Computed values

We ran r2SCAN+rVV10//rev-vdW-DF2 on Ru(CH3)Cp adsorbed on Ru(0001) (remark: the same calculation in rev-vdW-DF2 missed its lab check) and found that its ΔEf (vs. Ru(s), CH4(g), H2(g)) is 5.84 eV.